{"compound": "Mg2CdSeS2", "space_group": "Cmc2_1, #36", "method": "G₀W₀@r2SCAN (with r2SCAN's spin-orbit coupling added)", "calculated spin-orbit-corrected G0W0 minimum direct gap [eV]": 4.07, "calculated ΔE_g (direct minus fundamental, SOC-corrected G0W0) [eV]": 0.00}
{"compound": "ordered Sr0.5Ca0.5UO4", "space_group": "R-3m, #166", "system": "iridium dopant on a strontium site", "method": "the study of a defect (r2SCAN, against HSE06's band edges)", "defect formation enthalpy at mid-gap E_F under the growth conditions most favourable to the defect [eV]": 1.59}